{"compound": "C2H6Cu", "space_group": "P21/c", "method": "r2SCAN+D3(BJ)", "mean distance from the Cu site to its 2 nearest neighbours [Å]": 2.017}
{"compound": "RbCuAg2Se2", "space_group": "C2/m", "method": "HSE06", "mean distance from the Cu site to its 2 nearest neighbours [Å]": 2.285}